Calculated properties

| compound | space group | case | method | remark | result |
|---|---|---|---|---|---|
| pair of neutral Rh and Tl atoms in vacuum | - | lowest electronic state found, head-on collision, by centre-of-mass energy | scalar-relativistic r2SCAN | not checked against measurements; lacks spin-orbit coupling, which matters here | distance of closest approach (at 1 eV) 2.015 Å; distance of closest approach (at 3 eV) 1.920 Å; distance of closest approach (at 10 eV) 1.741 Å; distance of closest approach (at 30 eV) 1.525 Å; distance of closest approach (at 100 eV) 1.253 Å |
| gallium monophosphide | - | vacant gallium site (VGa), charge 0, spin 3/2, about Td symmetry, nucleus: Ga with 4 P at 2.36 Å, 4.58 Å from the atom with the most spin, mean of 12 alike | PBEsol on HSE06 geometries | - | net spin on the atom (in its Voronoi cell) 0.000 electrons |
| beta-trisilicon tetranitride | No. 176 | bismuth substitutional on silicon (BiSi), net spin 1 μB at charge 0 and 0 μB at charge -1, in a metastable form at charge 0 | r²SCAN | it has rearranged away from the named sites; one charge is never the lowest (negative U); such values missed their lab check | relaxation energy (charge 0, from the geometry of charge -1) 0.76 eV; Huang Rhys factor (charge 0, from the geometry of charge -1) 10; effective phonon energy (charge 0, along the 0/-1 configuration coordinate) 62 meV; relaxation energy (charge -1, from the geometry of charge 0) 0.89 eV; Huang Rhys factor (charge -1, from the geometry of charge 0) 11; effective phonon energy (charge -1, along the 0/-1 configuration coordinate) 71 meV |
| amorphous SiO2 with 4.1 OH/nm² | - | reaction O-H* + Ru(PhEt)(Et-chd) → O-Ru(Et-chd)(PhEt·H)* (Ru(PhEt)(Et-chd) = (1-ethyl-1,4-cyclohexadiene)(ethylbenzene)ruthenium), 1.45 nm² cell, gas at 10 Pa | transition-state theory on HSE06-D3(BJ)//r2SCAN+rVV10 | r2SCAN+rVV10 missed its lab check on sticking probabilities; a lower path may exist; an approximate top, which may be no true saddle; one patch of a glass that a learned potential made; the adsorbed and transition states count from slightly different forms of the surface; the product can fall back, so it assumes a further step that takes 1 s; the slab has a lower form; with estimated vibrations | log10 of the net rate per site in s⁻¹, ignoring competing reactions (150 °C) -6.5; log10 of the net rate per site in s⁻¹, ignoring competing reactions (250 °C) -8.1; log10 of the net rate per site in s⁻¹, ignoring competing reactions (350 °C) -9.2; log10 of the net rate per site in s⁻¹, ignoring competing reactions (450 °C) -10.1 |